Calculated properties

ZnGa₅ [Cmmm] by r2SCAN -> formation enthalpy 0.1 eV atom⁻¹
Cu₂SO₃ [P2₁/c] by mBJ -> strong-absorption edge at α = 10 × 10⁴ cm⁻¹ 2.729 eV, reflectance R at λ = 589 nm 15.99 %, refractive index at a wavelength of 589 nm 2.332, imaginary refractive index (589 nm) 0.016, refractive index at a wavelength of 193 nm 1.523, imaginary refractive index (193 nm) 0.377
CSe₂ [R3̄c], at 1 GPa by LDA -> hole effective mass m_h* harmonically averaged over directions 1.232 mₑ
Sc₆NiPt₃Cu₆ [P6̄], at 3 GPa by PBEsol -> V/N 16 Å3/atom